Calculated properties

DFT (r2SCAN) run on low-density amorphous structure of InGaZnO4 at 5.53 grams per cubic centimetre, O atom (bonded to 1 Ga and 2 Zn; 3.41 Å from the defect) at interstitial H (charge +1; as a hydroxyl; nearest metals Zn at 2.5 Å, Ga at 2.7 Å, In at 2.8 Å, Zn at 2.9 Å and Zn at 3.0 Å) (remark: not checked against measurements; a learned potential made the glass; without the cell's charged background, about 0.2 eV higher per unit of positive charge; with the core hole its sign may differ) finished: initial-state ΔBE(O 1s) vs. the O mean in the defect-free film = 0.05 eV, initial-state O 1s core-level shift (CLS) from the same atom's binding energy in the pristine structure = 0.07 eV
r²SCAN on r²SCAN+rVV10 geometries run on substrate-free Hf0.5Zr0.5O2 film 6 cation layers thick, cut parallel to the (100) plane of the antipolar Pbca crystal, indices in the a, b, c = 10.0, 5.2, 5.1 Å setting, Hf/Zr alternating plane by plane, after adsorption of 3 H2O per side per 27 Å² cell (remark: not checked against measurements) finished: excess energy over the bulk monoclinic (P21/c) polymorph and free H2O molecules at 0 K = -91.5 meV per cation, parent-crystal ΔE vs. bulk monoclinic (P21/c) = 40.9 meV per cation
DFT-PBEsol run on Sb replacing Cu at the Σ5 [001](310) symmetrical tilt boundary of fcc Cu, Sb at one atom per 0.20 nm² of GB, loading along the GB normal at 0 K, no Poisson relaxation, 40-site bicrystal cell, narrowest dimension 3.6 Å, GB separation 12 Å, strain from clean bicrystal length L0, σ > 0 in tension finished: normal traction at 18% strain = 14.6 GPa, normal traction at 18.75% strain = 14.6 GPa
r²SCAN+rVV10 run on HfO2 in the polar orthorhombic Pca2_1 phase, (001) film, biaxial strain ε = -3%, uniform switching, oxygen passing through the cation planes via the Pbcm structure (remark: not checked against measurements) finished: energy barrier for polarization reversal = 155.3 meV per formula unit, c-axis spontaneous polarization, half the polarization change on switching = 66.0 μC/cm2
transition-state theory on ωB97M-V//r²SCAN+rVV10 run on H-passivated Si(100)-2×1 with each dimer atom bonded to one H, reaction SiHCl3 → SiHCl2* + Cl* (opening one of the surface's Si-Si bonds), 1.18 nm² slab cell, gas phase at 10 Pa (remark: r2SCAN+rVV10 missed its lab check on sticking probabilities; a lower path may exist; with estimated vibrations) finished: lg(k/s⁻¹) for the reaction starting from the adsorbed state, 250 °C = -12.2
ωB97M-V//ωB97X-D3(BJ) run on the gas-phase dissociative electron attachment e⁻ + MoO(acac) → MoO + acac⁻, acac: acetylacetonato (remark: not checked against measurements; a ground state's spin is unsure) finished: thermochemical threshold Eth(0 K) = 2.39 eV
DFT-PBEsol run on hydroxyl-covered (0001) face of alpha-Al2O3 with 15.3 bridged OH groups/nm², band of the O-H stretch of OH bonded to two Al (the higher in wavenumber of 2 such; 3 modes per cell) at the reacting site before the step O-H* + HfI4 → O-HfI3* + HI, supercell cross-section 1.4 nm² finished: bond length averaged over the stretching bonds = 0.968 Å
DFT-PBEsol run on interstitial C at the coincidence interface of tetragonal WSi2(110) with Si-terminated 3C-SiC(111), one solute atom per 0.71 nm², matched at 4:9 surface cells, rotated by 0.2°, SiC strained by -1.7% and -2.5% (remark: the same calculation in r2SCAN missed its lab check; an idealized interface, with no sites tried inside the SiC) finished: Rice-Wang change in work of separation per solute atom, solute on the WSi2 fracture surface (negative if embrittling) = -0.21 eV
rev-vdW-DF2//r²SCAN+rVV10 run on W(CO)6 adsorbed on α-cristobalite SiO2(101) with 2.4 OSiMe3 and 2.4 OH per nm², coverage 0.61 per nm², intact (remark: not checked against measurements; one of several forms of this termination) finished: adsorption energy E_ads (negative = exothermic) = -0.41 eV
HSE06-D3//r²SCAN+rVV10 run on dicobalt hexacarbonyl tert-butylacetylene adsorbed on bare AlN(10-10), intact molecule, surface coverage 0.59 nm^-2 (remark: not checked against measurements; at best metastable, as a reacted form is lower in r2SCAN+rVV10) finished: adsorption energy E_ads (negative = exothermic) = -5.74 eV
r²SCAN ΔSCF on r²SCAN+rVV10 geometries run on Ru(0001) with 1 ML of H in fcc sites, N atom (in C8H25MoN4; bonded to 2 C and Mo; N-C 1.45 Å, N-Mo 1.97 Å; one of 2 alike) of reacted Mo(NMe2)4 (turned into C8H25MoN4 (with H from the slab, on Ru)), coverage = 0.99/nm2 (remark: its lab check passed, but had no case like this; other products may be lower) finished: nitrogen 1s electron binding energy below the Fermi level after calibration against a single experimental peak = 398.25 eV
PBEsol ΔSCF on r²SCAN geometries run on β-Ga2O3, Sn atom occupying a Ga lattice site complexed with a Ga vacancy, charge -2, on the Ga site with 4 O at 1.84 to 1.87 Å, atom: Sn with 6 O at 2.01 to 2.06 Å, part of the defect (remark: such values missed their lab check, which had only other elements) finished: Sn 3d BE shift referenced to the tin-on-gallium defect with charge +1 = -1.63 eV
r²SCAN ΔSCF run on amorphous multicomponent oxide with In, Ga and Zn cations in a mole ratio of 1:3:6, Zn atom (neighbours O at 1.95, 1.96 and 1.97 Å; H at 1.64 Å; nearest metal Zn at 2.77 Å; 1.64 Å from the defect) at interstitial H (charge -1; as H on metal; nearest metals Zn at 1.6 Å, Zn at 1.7 Å, Ga at 2.3 Å, Zn at 2.9 Å and Zn at 3.0 Å) (remark: not checked against measurements; a learned potential made the glass; usually not the lowest form at this charge; without the cell's charged background, about 0.2 eV higher per unit of positive charge) finished: Zn 2p chemical shift in binding energy, referenced to the average of all Zn sites in the defect-free film = -0.22 eV
LAK + Boltzmann transport with a constant relaxation time run on monoclinic Cu1 Zr2 (space group C2/m), r2SCAN-relaxed structure, b < c < a (remark: the same calculation in r2SCAN missed its lab check on Hall coefficients for a constant mean free path; the mean Hall coefficient's sign depends on the scattering that is assumed) finished: ordinary RH at 295 K (low-field limit, directional average, negative if electron-like) = -2.29 ×10⁻¹⁰ m³/C
r²SCAN ΔSCF on r²SCAN+rVV10 geometries run on bare, unpassivated NiSi(010) (space group No. 62, Pnma setting, b shortest), surface Ni atom (bonded to 4 Si, and to Si of the adsorbate; level with the adsorbate-free surface's top heavy atom) beside reacted Si2H6 (split into H4Si2 (on Ni) and 2 × H (on Si)), coverage = 0.89/nm2 (remark: its lab check passed, but had no case like this; the thin slab distorts; the surface is metastable, as it has a lower form; other products may be lower) finished: nickel 2p3/2 core-electron binding energy shift (ΔCEBE) from the same level in the substrate = -0.39 eV, initial-state term of ΔEB(Ni 2p3/2) relative to the substrate line = -0.30 eV, final-state contribution to the Ni 2p3/2 core-level shift relative to the substrate peak = -0.09 eV
r²SCAN-D4/SMD//B3LYP-D4 with no outer waters run on equilibrium in water between reactants [NbO(OH)4(H2O)]⁻ + C2H4O2 and products [NbO(C2H3O2)(OH)3(H2O)]⁻ + H2O, ligand, in any protonation state: acetate (remark: not checked against measurements, and ωB97M-V/SMD's mean absolute error on binding constants is 8.1 log units) finished: log K at 25 °C = 5.9
DFT (r2SCAN) run on amorphous multicomponent oxide with In, Ga and Zn cations in a mole ratio of 5:1:6, Zn atom (with a share of the trapped electrons; neighbours O at 1.94, 1.96 and 2.03 Å; nearest metal In at 2.64 Å; 2.23 Å from the defect) at an O vacancy (charge 0; the missing O was bonded to 2 In and 2 Zn; nearest metals In at 1.4 Å, Zn at 2.2 Å, Zn at 2.6 Å, Zn at 2.6 Å and In at 2.7 Å) (remark: such values missed their lab check; a learned potential made the glass) finished: ⁶⁷Zn NQCC (C_Q) = -17.4 MHz, EFG asymmetry parameter η = 0.58
RPBE ΔSCF on r²SCAN+rVV10 geometries run on gaseous 2,4-dimethyl-1,3-pentadiene (Hdmpd), C atom (bonded to 3 H and C; the lower in binding energy of 2 such; one of 2 alike), isolated molecule finished: EB(C 1s) (E_vac = 0, calibrated to one experimental line) = 290.39 eV, shift in C 1s core ionisation energy relative to carbon attached to 4 H in CH4 gas = -0.45 eV
DFT (r2SCAN) run on amorphous multicomponent oxide with In, Ga and Zn cations in a mole ratio of 2:1:2, Ga atom (bonded to 5 O at 1.88 to 2.11 Å), quenched structure 3, no defects (remark: such values missed their lab check; a learned potential made the glass; the sign means little, as η is near 1) finished: ⁷¹Ga quadrupolar coupling constant C_Q = -3.6 MHz, EFG asymmetry parameter η = 0.93
rev-vdW-DF2 run on conversion of adsorbed WOF4 and adsorbed aluminum into adsorbed WOF3 and adsorbed AlF on W(110) (remark: this method puts whole depositions too far uphill) finished: energy change of the surface reaction, each species adsorbed on its own = -1.55 eV
RPBE ΔSCF on r²SCAN+rVV10 geometries run on bare TiN(100), O atom (bonded to 2 H, and to Ti of the surface) of intact adsorbed H2O, coverage 0.86 per nm² (remark: its lab check passed, but had no case like this) finished: oxygen 1s electron binding energy below the Fermi level after calibration against a single experimental peak = 534.08 eV
scalar-relativistic r²SCAN run on an isolated pair of neutral K and Kr atoms, lowest electronic state found, head-on collision, by centre-of-mass energy (remark: not checked against measurements) finished: r_min at 1 eV = 2.512 Å, r_min at 3 eV = 2.189 Å, r_min at 10 eV = 1.821 Å, r_min at 30 eV = 1.468 Å, r_min at 100 eV = 1.089 Å, r_min at 300 eV = 0.804 Å
ωB97X-D3(BJ) run on product complex of the gas-phase ligand exchange Cu(dmap)2 + Si2H6 → CuH(dmap) + CH3N(CH3)CH2CH(CH3)OSiH2SiH3, doublet; dmap: 1-dimethylamino-2-propoxide finished: r(Si–O) for the bond made in the reaction = 1.74 Å, Mayer bond order (MBO) of the Si–O bond created during the reaction = 0.79
ωB97M-V//ωB97X-D3(BJ) run on the gas-phase dissociation RuF2Cl → RuFCl + F (remark: not checked against measurements) finished: BDE at 0 K = 3.36 eV